First-principles data

We ran DFT (r2SCAN) on Mg6RhPt2 (No. 164) and found that its bulk modulus is 86 GPa. We ran DFT (r2SCAN) on Hf3Pt12In (No. 123) and found that its bulk modulus is 239 GPa. We ran DFT (r2SCAN) on CsLiZnS2 (I-4m2) and found that its bulk modulus is 33 GPa. When Sb3AsS6 (P21/m) is calculated with r2SCAN+rVV10, the bulk modulus is 26 GPa. When Fe5(PO4)4 (No. 2) is calculated with r2SCAN+U, the bulk modulus is 80 GPa. We ran DFT (r2SCAN) on CaLaAuZn (F-43m) and found that its bulk modulus is 56 GPa. We ran DFT (r2SCAN) on germanium dioxide (No. 122) and found that its bulk modulus is 28 GPa. Measurements on GeO2 (rutile type, P42/mnm) find a bulk modulus of 265 GPa (K' fixed at 4, high-pressure X-ray diffraction). When RhIr3 (No. 139) is calculated with DFT (r2SCAN), the bulk modulus is 356 GPa.